{"compound": "orthorhombic AlGa6Mg3", "space_group": "Immm", "method": "r²SCAN", "mean Bader charge (Mg) [e]": 1.53, "mean Bader charge (Ga) [e]": -0.87, "mean Bader charge (Al) [e]": 0.60}
{"compound": "monoclinic F4Fe", "space_group": "P21/c", "method": "r2SCAN+U+rVV10", "mean Bader charge (Fe) [e]": 2.25, "mean Bader charge (F) [e]": -0.56}
{"compound": "orthorhombic BaO3Te", "space_group": "Pnma", "method": "r²SCAN", "mean Bader charge (Ba) [e]": 1.65, "mean Bader charge (Te) [e]": 2.21, "mean Bader charge (O) [e]": -1.29}
{"compound": "orthorhombic BaCa5Sr6", "space_group": "Immm", "method": "r²SCAN", "mean Bader charge (Ba) [e]": 0.48, "mean Bader charge (Sr) [e]": 0.67, "mean Bader charge (Ca) [e]": -0.90}
{"compound": "monoclinic AgBr5LaRb", "space_group": "C2/c", "method": "r2SCAN+rVV10", "mean Bader charge (Rb) [e]": 0.86, "mean Bader charge (Ag) [e]": 0.50, "mean Bader charge (La) [e]": 2.02, "mean Bader charge (Br) [e]": -0.68}
{"compound": "LuBi3O4Cl4", "space_group": "Amm2", "method": "r2SCAN+rVV10", "mean Bader charge (Lu) [e]": 2.21, "mean Bader charge (Bi) [e]": 1.94, "mean Bader charge (O) [e]": -1.28, "mean Bader charge (Cl) [e]": -0.73}
{"compound": "rhombohedral CdClF", "space_group": "R-3m", "method": "r2SCAN+rVV10", "mean Bader charge (Cd) [e]": 1.37, "mean Bader charge (Cl) [e]": -0.59, "mean Bader charge (F) [e]": -0.78}
{"compound": "trigonal Br6CeKPb", "space_group": "P-31c", "method": "r2SCAN+U", "mean Bader charge (K) [e]": 0.87, "mean Bader charge (Pb) [e]": 1.22, "mean Bader charge (Ce) [e]": 2.00, "mean Bader charge (Br) [e]": -0.68}
{"compound": "SrCu6Sn6", "space_group": "Immm", "method": "r²SCAN", "mean Bader charge (Sr) [e]": 1.25, "mean Bader charge (Cu) [e]": -0.13, "mean Bader charge (Sn) [e]": -0.08}
{"compound": "monoclinic AgCu3F7", "space_group": "C2/m", "method": "r2SCAN+U", "mean Bader charge (Ag) [e]": 0.82, "mean Bader charge (Cu) [e]": 1.44, "mean Bader charge (F) [e]": -0.73}
{"compound": "Sb4O5F2", "space_group": "P21/c", "method": "r2SCAN+rVV10", "mean Bader charge (Sb) [e]": 2.02, "mean Bader charge (O) [e]": -1.29, "mean Bader charge (F) [e]": -0.81}
{"compound": "Ba3Au4Zn2Al2", "space_group": "P-3m1", "method": "r²SCAN", "mean Bader charge (Ba) [e]": 1.27, "mean Bader charge (Au) [e]": -1.63, "mean Bader charge (Zn) [e]": -0.04, "mean Bader charge (Al) [e]": 1.40}
{"compound": "rhombohedral In3Se4Y", "space_group": "R-3m", "method": "r2SCAN+rVV10", "mean Bader charge (Y) [e]": 1.92, "mean Bader charge (In) [e]": 0.83, "mean Bader charge (Se) [e]": -1.10}
{"compound": "tetragonal ClFFe", "space_group": "P42/mmc", "method": "r2SCAN+U", "mean Bader charge (Fe) [e]": 1.49, "mean Bader charge (Cl) [e]": -0.70, "mean Bader charge (F) [e]": -0.79}
{"compound": "monoclinic Cs2GeH4", "space_group": "P21/m", "method": "r2SCAN+rVV10", "mean Bader charge (Cs) [e]": 0.79, "mean Bader charge (Ge) [e]": 0.51, "mean Bader charge (H) [e]": -0.52}
{"compound": "triclinic Al3Ba8", "space_group": "P-1", "method": "r²SCAN", "mean Bader charge (Ba) [e]": 0.84, "mean Bader charge (Al) [e]": -2.25}
{"compound": "orthorhombic Ag4La3Si4", "space_group": "Immm", "method": "r²SCAN", "mean Bader charge (La) [e]": 1.57, "mean Bader charge (Ag) [e]": -0.59, "mean Bader charge (Si) [e]": -0.59}
{"compound": "triclinic BCe3O3S3", "space_group": "P-1", "method": "r²SCAN", "mean Bader charge (Ce) [e]": 2.01, "mean Bader charge (B) [e]": 2.40, "mean Bader charge (O) [e]": -1.54, "mean Bader charge (S) [e]": -1.27}
{"compound": "monoclinic Ag6O20Te4W3", "space_group": "C2/c", "method": "r²SCAN", "mean Bader charge (Ag) [e]": 0.73, "mean Bader charge (W) [e]": 3.03, "mean Bader charge (Te) [e]": 2.40, "mean Bader charge (O) [e]": -1.15}
{"compound": "orthorhombic Fe4Ga3Ti", "space_group": "Pmmm", "method": "r²SCAN", "mean Bader charge (Ti) [e]": 1.24, "mean Bader charge (Fe) [e]": -0.10, "mean Bader charge (Ga) [e]": -0.28}
{"compound": "Cu2(CH4N2S)(CN)2", "space_group": "P21", "method": "r²SCAN", "mean Bader charge (Cu) [e]": 0.66, "mean Bader charge (C) [e]": 0.87, "mean Bader charge (N) [e]": -1.39, "mean Bader charge (H) [e]": 0.48, "mean Bader charge (S) [e]": -0.25}
{"compound": "monoclinic H2Mn3O16P4Sr2", "space_group": "P21/c", "method": "r2SCAN+U", "mean Bader charge (Sr) [e]": 1.71, "mean Bader charge (Mn) [e]": 1.61, "mean Bader charge (H) [e]": 0.66, "mean Bader charge (P) [e]": 3.87, "mean Bader charge (O) [e]": -1.57}
{"compound": "orthorhombic CuHfIrPt", "space_group": "Pmmm", "method": "r²SCAN", "mean Bader charge (Hf) [e]": 1.88, "mean Bader charge (Ir) [e]": -0.97, "mean Bader charge (Pt) [e]": -1.01, "mean Bader charge (Cu) [e]": 0.10}
{"compound": "B11 AuTi", "space_group": "P4/nmm", "method": "r²SCAN", "mean Bader charge (Ti) [e]": 1.03, "mean Bader charge (Au) [e]": -1.03}
{"compound": "AgOs2O2Br6", "space_group": "Cm", "method": "r2SCAN+rVV10", "mean Bader charge (Ag) [e]": 0.53, "mean Bader charge (Os) [e]": 1.58, "mean Bader charge (O) [e]": -0.90, "mean Bader charge (Br) [e]": -0.31}
{"compound": "ZrP2", "space_group": "P4/nmm", "method": "r²SCAN", "mean Bader charge (Zr) [e]": 1.80, "mean Bader charge (P) [e]": -0.90}
{"compound": "Cs2BeF4", "space_group": "Pnma", "method": "r²SCAN", "mean Bader charge (Cs) [e]": 0.92, "mean Bader charge (Be) [e]": 1.78, "mean Bader charge (F) [e]": -0.91}
{"compound": "Sr6Ca2Mg", "space_group": "P42/mnm", "method": "r²SCAN", "mean Bader charge (Sr) [e]": 0.76, "mean Bader charge (Ca) [e]": -1.28, "mean Bader charge (Mg) [e]": -1.99}
{"compound": "orthorhombic IrRh5", "space_group": "Cmmm", "method": "r²SCAN", "mean Bader charge (Rh) [e]": 0.03, "mean Bader charge (Ir) [e]": -0.15}
{"compound": "Na3In(PO4)2", "space_group": "P21/c", "method": "r²SCAN", "mean Bader charge (Na) [e]": 0.89, "mean Bader charge (In) [e]": 2.10, "mean Bader charge (P) [e]": 3.86, "mean Bader charge (O) [e]": -1.56}
{"compound": "C8H6Cl2HgN4", "space_group": "P2/c", "method": "r2SCAN+rVV10", "mean Bader charge (Hg) [e]": 0.97, "mean Bader charge (C) [e]": 0.57, "mean Bader charge (N) [e]": -1.29, "mean Bader charge (H) [e]": 0.13, "mean Bader charge (Cl) [e]": -0.58}
{"compound": "orthorhombic NiTaV", "space_group": "Imma", "method": "r²SCAN", "mean Bader charge (Ta) [e]": 0.58, "mean Bader charge (V) [e]": 0.42, "mean Bader charge (Ni) [e]": -1.00}